HfO$_{2}$ (amorphous, 6.7 surface OH per nm²), O atom (bonded to N) of intact adsorbed N2O, 0.84 nm⁻² coverage | r2SCAN ΔSCF on r2SCAN+rVV10 geometries (remark: its lab check passed, but had no case like this; one small patch, and a learned potential made the glass) | initial-state contribution to the substrate-referenced oxygen 1s binding-energy shift 4.29 eV
Cl–Si(100)(2×1) with one Si–Cl bond per dimer atom, O atom (in Cl2MoO2; bonded to Mo) of reacted MoO2Cl2 (turned into Cl3MoO2 (with Cl from the slab, on Si)), 0.85 nm⁻² coverage | r2SCAN ΔSCF on r2SCAN+rVV10 geometries (remark: not checked against measurements; other products may be lower) | initial-state O 1s chemical shift referenced to Mo-bonded O in the free MoO$_{2}$Cl$_{2}$ molecule 0.84 eV
hydroxylated hexagonal La$_{2}$O$_{3}$(0001) (10.0 OH/nm²), surface O atom (bonded to H and 2 La, and to Mo of the adsorbate; donating an H bond to O; 0.3 Å below the adsorbate-free surface's top heavy atom) beside the adsorbed product of the step O-H* + MoO2Cl2 → O-MoO2Cl* + HCl, 0.83 nm⁻² coverage | r2SCAN ΔSCF on r2SCAN+rVV10 geometries (remark: its lab check passed, but had no case like this; one of several forms of this termination; the surface is metastable, as it has a lower form; the substrate's O line converged slowly; the product may have lower forms) | initial-state contribution to the substrate-referenced oxygen 1s binding-energy shift 2.14 eV
amorphous Al$_{2}$O$_{3}$ film on amorphous InGaZnO$_{4}$, O atom (bonded to 1 Ga at 1.78 Å and 2 Zn at 1.95 to 1.96 Å; 4.0 Å from the defect's centre; 1.3 Å into the amorphous InGaZnO4 from the interface) at an O vacancy with added N (charge +2; spin moment 1 μB; 2.6 Å into the amorphous InGaZnO4 from the interface) in a stack | PBEsol ΔSCF on HSE06 geometries (remark: atoms' shifts narrowly missed their lab check; one small model of the interface; includes a wider rearrangement of the stack; atoms move off their sites) | initial-state contribution to the O 1s core-level shift relative to the same atom without the defect 0.91 eV | core-hole screening contribution to the O 1s shift with respect to the same atom in the absence of the defect 0.15 eV
SiO$_{2}$/Si$_{0.75}$Ge$_{0.25}$(110) stack with the Si$_{0.75}$Ge$_{0.25}$ coherently strained to silicon, O atom (bonded to 2 Si at 1.61 Å with an angle of 142°; 4.1 Å from the defect's centre; 3.6 Å into the amorphous SiO2 from the interface) at a Si dangling bond (backed by three O) (charge 0; spin moment 1 μB; 4.3 Å into the amorphous SiO2 from the interface) in a stack | PBEsol ΔSCF on HSE06 geometries (remark: atoms' shifts narrowly missed their lab check; one small model of the interface) | initial-state O 1s CLS vs. the mean line of the defect-free a-SiO$_{2}$ interior -0.02 eV | final-state shift ΔE$_{FS}$(O 1s) vs. the mean line inside a-SiO$_{2}$ without the defect -0.13 eV
amorphous Al2O3 with 7.2 OH per nm², O atom (bonded to C, and to Al of the surface) of intact adsorbed benzaldehyde, coverage 0.90 per nm² | r2SCAN ΔSCF on r2SCAN+rVV10 geometries (remark: its lab check passed, but had no case like this; one small patch, and a learned potential made the glass; the surface is metastable, as it has a lower form) | initial-state contribution to the substrate-referenced oxygen 1s binding-energy shift 2.05 eV
α-cristobalite SiO$_{2}$(101) with a surface Si–CH$_{3}$ density of 4.9 nm⁻², O atom (in O3; bonded to 2 O) of reacted O3 (turned into CH3O3 (with CH3 from the slab, on Si)), 0.61 nm⁻² coverage | r2SCAN ΔSCF on r2SCAN+rVV10 geometries (remark: not checked against measurements; other products may be lower) | initial-state part of the O 1s shift (relative to O bonded to 2 O in gaseous O3) -4.98 eV
clean Ge(100)-p(2×2) surface with asymmetric dimers, O atom (bonded to H and C) of intact adsorbed acetic acid, 0.78 nm⁻² coverage | r2SCAN ΔSCF on r2SCAN+rVV10 geometries (remark: not checked against measurements) | initial-state part of the O 1s shift (relative to O bonded to H and C in gaseous AcOH) 1.47 eV
Al-doped HfO2/SiO2 on Si(001), O atom (bonded to 2 Si at 1.63 to 1.65 Å with an angle of 147°; 1.6 Å from the defect's centre; 0.1 Å into the Si from the Si/SiO2 interface at the channel's upper face) at a Si dangling bond (backed by two Si and one O) (charge 0; spin moment 1 μB; 0.6 Å into the Si from the Si/SiO2 interface at the channel's upper face) in a stack | PBEsol ΔSCF on HSE06 geometries (remark: atoms' shifts narrowly missed their lab check; one small model of the interface) | initial-state contribution to the O 1s core-level shift relative to the same atom without the defect 0.10 eV | core-hole screening contribution to the O 1s shift with respect to the same atom in the absence of the defect -0.18 eV
bare amorphous InGaZnO4, surface O atom (bonded to Ga, and to Mo of the adsorbate; 0.3 Å above the adsorbate-free surface's top heavy atom) beside reacted MoO2Cl2 (split into ClMoO2 (on Ga and O) and Cl (on Zn)), coverage 0.86 per nm² | r2SCAN ΔSCF on r2SCAN+rVV10 geometries (remark: its lab check passed, but had no case like this; one small patch, and a learned potential made the glass; other products may be lower) | initial-state contribution to the substrate-referenced oxygen 1s binding-energy shift 1.88 eV
bare MgO(100), O atom (bonded to H and C, and to Mg of the surface; donating an H bond to O) of intact adsorbed acetylacetone (enol), coverage 0.71 per nm² | r2SCAN ΔSCF on r2SCAN+rVV10 geometries (remark: not checked against measurements; at best metastable, as a reacted form is lower) | initial-state part of the O 1s shift (relative to O bonded to H and C in gaseous Hacac) 0.95 eV
zircon-type HfSiO$_{4}$, Hf vacancy defect, charge -2, atom: O with 1 O at 1.49 Å, 1 Si at 1.71 Å and 1 Hf at 2.35 Å, 2.3 Å from the defect | r2SCAN ΔSCF (remark: such values missed their lab check) | initial-state component of the oxygen 1s XPS chemical shift, referenced to the defect-free host 2.05 eV
bare bixbyite Y2O3(111), O atom (in ClMoO2; bonded to Mo, and to Y of the surface) of reacted MoO2Cl2 (split into ClMoO2 (on O and Y) and Cl (on Y)), coverage 0.52 per nm² | r2SCAN ΔSCF on r2SCAN+rVV10 geometries (remark: its lab check passed, but had no case like this; other products may be lower) | initial-state contribution to the substrate-referenced oxygen 1s binding-energy shift 1.28 eV
ZrSiO4 in I41/amd, vacancy of Zr, charge -2, atom: O with 1 O at 1.49 Å, 1 Si at 1.71 Å and 1 Zr at 2.38 Å, 2.3 Å from the defect | r2SCAN ΔSCF (remark: such values missed their lab check) | initial-state component of the oxygen 1s XPS chemical shift, referenced to the defect-free host 2.05 eV
SiO2 on Si(001) under 1.5% biaxial tension, O atom (bonded to 2 Si at 1.61 to 1.62 Å with an angle of 156°; 3.7 Å from the defect's centre; 2.1 Å into the amorphous SiO2 from the interface) at a Si dangling bond (backed by three Si) (charge 0; spin moment 1 μB; 0.9 Å into the Si from the interface) in a stack | PBEsol ΔSCF on HSE06 geometries (remark: atoms' shifts narrowly missed their lab check; one small model of the interface) | initial-state contribution to the O 1s core-level shift relative to the same atom without the defect 0.02 eV | core-hole screening contribution to the O 1s shift with respect to the same atom in the absence of the defect -0.02 eV
structural model 2 of the SiO$_{2}$ film on Si$_{3}$N$_{4}$, O atom (bonded to 2 Si at 1.69 to 1.70 Å with an angle of 115°; 2.3 Å from the defect's centre; 2.1 Å into the amorphous Si3N4 from the interface) at a Si dangling bond (backed by three N) (charge 0; spin moment 1 μB; 2.3 Å into the amorphous Si3N4 from the interface) in a stack | PBEsol ΔSCF on HSE06 geometries (remark: atoms' shifts narrowly missed their lab check; one small model of the interface) | initial-state contribution to the O 1s core-level shift relative to the same atom without the defect 0.13 eV | core-hole screening contribution to the O 1s shift with respect to the same atom in the absence of the defect -0.13 eV
bare β-Si3N4(0001), O atom (bonded to C, and to Si of the surface) of intact adsorbed CO, coverage 0.67 per nm² | r2SCAN ΔSCF on r2SCAN+rVV10 geometries (remark: not checked against measurements; the surface is metastable, as it has a lower form) | initial-state O 1s chemical shift referenced to C-bonded O in the free CO molecule -0.44 eV
(100)-oriented orthorhombic Hf$_{0.5}$Zr$_{0.5}$O$_{2}$ on amorphous SiO$_{2}$, O atom (bonded to 2 Hf at 2.06 to 2.11 Å and 1 Zr at 2.14 Å; 2.7 Å from the defect's centre; 5.7 Å into the orthorhombic Hf0.5Zr0.5O2 from the interface) at an O vacancy (charge +1; spin moment 1 μB; 3.0 Å into the orthorhombic Hf0.5Zr0.5O2 from the interface) in a stack | PBEsol ΔSCF on HSE06 geometries (remark: atoms' shifts narrowly missed their lab check; one small model of the interface; the alloy is an ordered stand-in) | initial-state contribution to the O 1s core-level shift relative to the same atom without the defect 0.29 eV | core-hole screening contribution to the O 1s shift with respect to the same atom in the absence of the defect -0.12 eV
bixbyite In2O3 in Ia-3, interstitial O, charge +2, atom: O with 2 O at 1.44 to 1.46 Å and 1 In at 2.40 Å, part of the defect | r2SCAN ΔSCF (remark: such values missed their lab check) | initial-state component of the oxygen 1s XPS chemical shift, referenced to the defect-free host 5.57 eV
hydroxylated wurtzite ZnO(0001) (5.6 bridging OH/nm²), O atom (in ClMoO2; bonded to Mo, and to Zn of the surface) of the adsorbed product of the step O-H* + MoO2Cl2 → O-MoO2Cl* + HCl, 0.92 nm⁻² coverage | r2SCAN ΔSCF on r2SCAN+rVV10 geometries (remark: not checked against measurements; the slab has an unscreened polarization field; the product may have lower forms) | initial-state O 1s chemical shift referenced to Mo-bonded O in the free MoO$_{2}$Cl$_{2}$ molecule -3.31 eV
amorphous Al2O3 on amorphous InGaZn4O7, O atom (bonded to 2 Al at 1.84 to 1.94 Å and 2 Zn at 2.04 to 2.09 Å; 3.1 Å from the defect's centre; 0.1 Å into the amorphous Al2O3 from the interface) at C on O's site with added H (charge 0; spin moment 1 μB; 1.4 Å into the amorphous InGaZn4O7 from the interface) in a stack | PBEsol ΔSCF on HSE06 geometries (remark: atoms' shifts narrowly missed their lab check; one small model of the interface; includes a wider rearrangement of the stack; a lower structure may be missing; includes this model's interface dipole) | initial-state O 1s CLS vs. the mean line of the defect-free a-InGaZn$_{4}$O$_{7}$ interior -0.47 eV | final-state shift ΔE$_{FS}$(O 1s) vs. the mean line inside a-InGaZn$_{4}$O$_{7}$ without the defect 0.65 eV
monoclinic Ga$_{2}$O$_{3}$, native O interstitial neighboring a native O interstitial, charge +2, on the O site with 3 Ga at 1.84 to 1.94 Å, atom: O with 2 O at 1.42 to 1.44 Å, part of the defect | r2SCAN ΔSCF (remark: such values missed their lab check) | initial-state component of the O 1s XPS chemical shift, referenced to the mean of all oxygen sites in the defect-free crystal 5.80 eV